WTaNb2C2 [P3m1] / WC / density of electronic states g(E) within roughly 0.2 eV on either side of the Fermi level 0.357 states/eV per atom
Au2 Bi1 In2 Sb1 [P-4m2, no. 115], +3% biaxial strain in the (001) plane / r2SCAN+SOC / density of electronic states g(E) within roughly 0.2 eV on either side of the Fermi level 0.383 states/eV per atom / ⟨σ∥⟩ (tension positive) 2.504 GPa
Co1 In1 Sc2 [P4/mmm, no. 123], -1% biaxial strain in the (100) plane / v2-sregTM / density of electronic states g(E) within roughly 0.2 eV on either side of the Fermi level 0.452 states/eV per atom / Fermi-surface average of vF 4.484 10⁵ m/s / spin polarisation of the electronic states near the Fermi level 8.09 % / largest atomic spin magnetic moment 1.290 μB
Ru1 Ta3 [Pm-3n, no. 223] / HSE12s / density of electronic states g(E) within roughly 0.2 eV on either side of the Fermi level 0.510 states/eV per atom
ScAlIn [F-43m] / r2SCAN+rVV10 / density of electronic states g(E) within roughly 0.2 eV on either side of the Fermi level 0.622 states/eV per atom / Fermi-surface average of vF 4.571 10⁵ m/s
Cu1 Mg2 Zr3 [P4/mmm, no. 123] / MS-PBEl / density of electronic states g(E) within roughly 0.2 eV on either side of the Fermi level 1.093 states/eV per atom
ordered Sn0.5Ge0.2Si0.3 [Imm2, no. 44], -1.6% biaxial strain in the (100) plane / HSE06 / density of electronic states g(E) within roughly 0.2 eV on either side of the Fermi level 0.038 states/eV per atom / E_strained − E_unstrained 5.952 meV atom⁻¹ / ⟨σ∥⟩ (tension positive) -2.125 GPa
As2 Ba1 Cu1 [R-3m, no. 166] / N12 / density of electronic states g(E) within roughly 0.2 eV on either side of the Fermi level 0.594 states/eV per atom
C5 Ti4 [I4/m, no. 87] / LDA / density of electronic states g(E) within roughly 0.2 eV on either side of the Fermi level 0.366 states/eV per atom
Au4 Hf1 [I4/m, no. 87], -0.5% uniaxial strain along [001] / r²SCAN / density of electronic states g(E) within roughly 0.2 eV on either side of the Fermi level 0.243 states/eV per atom
C2 Mo3 Sn2 Ti1 [P3m1, no. 156] / SCAN / density of electronic states g(E) within roughly 0.2 eV on either side of the Fermi level 0.495 states/eV per atom
Pt1 Rh1 [P-6m2, no. 187] / r2SCAN+SOC / density of electronic states g(E) within roughly 0.2 eV on either side of the Fermi level 1.842 states/eV per atom
TaCo2B2 [I4/mmm] / PBEsol / density of electronic states g(E) within roughly 0.2 eV on either side of the Fermi level 0.598 states/eV per atom / Voigt–Reuss–Hill shear modulus 196.0 GPa / VRH Young's modulus 487.6 GPa / elastic modulus C11 513.1 GPa / elastic modulus C12 223.9 GPa / elastic modulus C13 207.2 GPa
In2 Sb1 Te1 [P4/mmm, no. 123] / WC / density of electronic states g(E) within roughly 0.2 eV on either side of the Fermi level 0.367 states/eV per atom / Fermi-surface average of vF 9.521 10⁵ m/s
MoCu2 [I4/mmm], on the lattice of NbCu2 / LDA+SOC / density of electronic states g(E) within roughly 0.2 eV on either side of the Fermi level 0.675 states/eV per atom / Fermi-surface average of vF 4.919 10⁵ m/s
BaSbSi [P-6m2] / r²SCAN / density of electronic states g(E) within roughly 0.2 eV on either side of the Fermi level 0.469 states/eV per atom / Fermi-surface average of vF 6.851 10⁵ m/s / direction-averaged Drude plasma frequency 4.742 eV / unscreened plasma energy in the basal plane 5.361 eV / Drude plasma frequency for light polarized along c 3.159 eV / direction-averaged resistivity scaling figure of merit (ρ0λ) 18.19 10⁻¹⁶ Ω m²
C1 N4 Nb2 Ta3 [P-6m2, no. 187] / PBEsol / density of electronic states g(E) within roughly 0.2 eV on either side of the Fermi level 0.300 states/eV per atom / Voigt–Reuss–Hill shear modulus 225.9 GPa / VRH Young's modulus 554.7 GPa / elastic modulus C11 622.6 GPa / elastic modulus C12 206.1 GPa / elastic modulus C13 144.9 GPa
Al1 Cd1 Ni1 Zr1 [P-6m2, no. 187] / HSE06 / density of electronic states g(E) within roughly 0.2 eV on either side of the Fermi level 0.311 states/eV per atom
Ge2 Ni2 Zr1 [I4/mmm, no. 139] / optB88-vdW / density of electronic states g(E) within roughly 0.2 eV on either side of the Fermi level 0.671 states/eV per atom
SrAgIn2Ge [I4mm] / r²SCAN / density of electronic states g(E) within roughly 0.2 eV on either side of the Fermi level 0.207 states/eV per atom / direction-averaged Drude plasma frequency 4.096 eV / unscreened plasma energy in the basal plane 4.793 eV / Drude plasma frequency for light polarized along c 2.094 eV / direction-averaged resistivity scaling figure of merit (ρ0λ) 28.23 10⁻¹⁶ Ω m² / in-plane ρλ product 20.93 10⁻¹⁶ Ω m²
YScAu [I4mm] / AM05 / density of electronic states g(E) within roughly 0.2 eV on either side of the Fermi level 1.714 states/eV per atom / Fermi-surface average of vF 2.021 10⁵ m/s
Cd1 Se1 Sn1 Te1 [R3m, no. 160], on the lattice of CdZnSeTe / LDA (remark: doubtful: a control may not isolate what it is meant to, or may not be quite as described) / density of electronic states g(E) within roughly 0.2 eV on either side of the Fermi level 0.545 states/eV per atom / Fermi-surface average of vF 5.508 10⁵ m/s
B1 Cu1 Ti1 [Cmcm, no. 63], -0.75% biaxial strain in the (001) plane / r2SCAN+D3(BJ) / density of electronic states g(E) within roughly 0.2 eV on either side of the Fermi level 0.322 states/eV per atom / E_strained − E_unstrained 1.553 meV atom⁻¹ / ⟨σ∥⟩ (tension positive) -3.111 GPa
Ca2PtGaO6 [R-3] / r²SCAN / density of electronic states g(E) within roughly 0.2 eV on either side of the Fermi level 0.517 states/eV per atom